Within r2SCAN+rVV10, Br2ClI3K6 [C2/m, No. 12] is found to have a Cl 3p electron count per atom (filled states) of 5.8 and an occupied Cl 3p band center relative to the valence band maximum of -1.71 eV.

Within r2SCAN meta-GGA, Hf2Ta2Al3 intermetallic [P6/mmm, No. 191] is found to have a bare Drude plasma energy of 3.34 eV, a minimum unscreened plasma energy over polarizations of 2.77 eV, an energy of the lowest plasmon mode of 18.71 eV, a plasmonic quality factor −ε1/ε2 at 633 nm of 0.14, a percentage of solar radiation absorbed by an opaque slab of 38 % and a T_vis of a 10 nm film of 16 %.

Within r2SCAN meta-GGA, Gd4RhCd [F-43m] is found to have an elastic stiffness constant C11 of 94.1 GPa, an elastic stiffness constant C12 of 39.9 GPa and an elastic stiffness constant C44 of 27.8 GPa.

Within r2SCAN meta-GGA, BaTmPuO6 [P-31c] is found to have a net magnetisation without the 4f contribution of 1 μB per formula unit and a magnetization excluding 4f moments of 0.075 T.

Within r2SCAN meta-GGA, Ca3RhO6 [R-3] is found to have an electric field gradient (EFG) Vzz at calcium nuclei of -1.74 ×10²¹ V/m², an asymmetry parameter of the electric field gradient at Ca of 0.19, an unsigned quadrupole coupling constant (QCC) of Ca of 1.72 MHz and a highest ν_NQR(Ca) of 0.367 MHz.

Ac2BrNSe [C2/m, No. 12] was studied in HSE06 hybrid DFT, where its theoretical band gap Eg equals 1.96 eV.

Ca2AgHgF8 [P-1] was studied in HSE06 hybrid DFT, where its size of the largest magnetic moment inside any silver atomic sphere equals 0.63 μ_B.

BaInSn4 [F-43m] was studied in r2SCAN meta-GGA, where its Ba 5d projected DOS at the Fermi level (states/eV per Ba atom) equals 0.29, its In 5s projected DOS at the Fermi level (states/eV per In atom) equals 0.12, its In 5p projected DOS at the Fermi level (states/eV per In atom) equals 0.35, its Sn 5s projected DOS at the Fermi level (states/eV per Sn atom) equals 0.11 and its Sn 5p projected DOS at the Fermi level (states/eV per Sn atom) equals 0.32.

MgZrNiCu [F-43m] was studied in r2SCAN meta-GGA, where its ε2 at 0.5 eV excluding the intraband (Drude) term equals 82, its ε2 at 0.75 eV excluding the intraband (Drude) term equals 36, its ε2 at 1 eV excluding the intraband (Drude) term equals 20, its ε2 at 1.25 eV excluding the intraband (Drude) term equals 13, its ε2 at 1.5 eV excluding the intraband (Drude) term equals 11 and its ε2 at 2 eV excluding the intraband (Drude) term equals 16.

Within r2SCAN meta-GGA, Sr3Mg2Ag4 intermetallic [C2/m, No. 12] is found to have a compression modulus of 36 GPa.

rubidium thallium chromium chloride (Rb3Tl3CrCl8) [C2/m, No. 12] was studied in r2SCAN+U+rVV10, where its θCW equals -0.26 K.

LaPd2Al3 intermetallic [P6/mmm, No. 191] was studied in r2SCAN meta-GGA, where its real part of the dielectric function at 633 nm equals 0.11 and its dielectric loss factor ε″ at 633 nm wavelength equals 16.

Within r2SCAN+U, F5O7V4 [P1, No. 1] is found to have a VB1–VB2 splitting in the spin channel of the VBM of 1.31 eV.

NbPt8Ga2 intermetallic [C2/m, No. 12] was studied in r2SCAN meta-GGA, where its bare plasma frequency ωpl equals 2.97 eV, its r.m.s. Fermi speed equals 2.67 ×10⁵ m/s, its λ × ρ0 equals 16.9 ×10⁻¹⁶ Ω m², its lowest Drude plasma frequency equals 2.69 eV, its maximum plasma energy ħω_p equals 3.12 eV and its ρ0λ along the best axis equals 14.8 ×10⁻¹⁶ Ω m².

TiCo3B2 [P6/mmm] was studied in r2SCAN meta-GGA, where its mean atoms-in-molecules (AIM) basin volume for Ti equals 9.9 Å3, its mean atoms-in-molecules (AIM) basin volume for Co equals 10.8 Å3 and its mean atoms-in-molecules (AIM) basin volume for B equals 7.6 Å3.

lanthanum palladium antimonide (La2Pd6Sb) [C2/m, No. 12] was studied in r2SCAN meta-GGA, where its average interband ε₂ between 800 and 2500 nm equals 31.